crystal & symmetry & case & method & result \\
\hline
Ta$_{4}$Al$_{3}$ & No. 191 & neutral nitrogen interstitial, 28-atom cell & PBEsol & density of states within about 0.4 eV of the Fermi level 0.662 states/eV per atom \\
K$_{2}$IrO$_{4}$ & No. 12 & neutral oxygen vacancy defect (next to 1 Ir), 28-atom cell & r2SCAN+D3(BJ)-ATM & density of states within about 0.4 eV of the Fermi level 0.310 states/eV per atom; spin polarisation near the Fermi level 91.71 %; net spin moment of the cell 6 μB \\
Co9PdB4P2 & C2/m & far pair & WC & density of states within about 0.4 eV of the Fermi level 0.961 states/eV per atom; spin polarisation near the Fermi level -20.01 %; net spin moment of the cell 6.213 μB; largest spin moment on one atom 0.452 μB \\
CrPd$_{14}$Ag & No. 123 & - & HSEsol & density of states within about 0.4 eV of the Fermi level 0.616 states/eV per atom; spin polarisation near the Fermi level -54.98 %; largest spin moment on one atom 3.524 μB \\
ZrTiSe$_{2}$Te$_{2}$ & No. 156 & neutral tellurium vacancy defect (next to 3 Zr), 24-atom cell & rev-vdW-DF2 & density of states within about 0.4 eV of the Fermi level 0.571 states/eV per atom \\
Ni$_{8}$In$_{2}$P & No. 123 & tellurium-on-phosphorus substitution, 1 in 4 & r2SCAN+SOC & density of states within about 0.4 eV of the Fermi level 0.783 states/eV per atom \\
NbPt$_{3}$ & No. 139 & - & vdW-DF3-opt2 & density of states within about 0.4 eV of the Fermi level 0.572 states/eV per atom \\
Ca$_{2}$NiAgC & No. 123 & nitrogen-on-carbon substitution, 1 in 6 & optPBE-vdW & density of states within about 0.4 eV of the Fermi level 0.422 states/eV per atom \\